First-principles data

compound & symmetry & theory & result \\
\hline
orthorhombic CdSrI$_4$ & Cmcm & r2SCAN & volume 45.8 Å³/atom \\
Sc2VFe3 & P63/mmc & r2SCAN & magnetic moment 0.44 μB/atom \\